First-principles data

Crystal; Method; Remark; Gibbs adsorption energy within the harmonic approximation at 200 °C and 10 Pa [eV]; Gibbs adsorption energy within the harmonic approximation at 300 °C and 10 Pa [eV]; Gibbs adsorption energy within the harmonic approximation at 400 °C and 10 Pa [eV]
surface-bound NH3 on silicon-terminated NiSi2(111); optB88-vdW//rev-vdW-DF2; the same calculation in rev-vdW-DF2 missed its lab check on binding energies; 0.38; 0.60; 0.81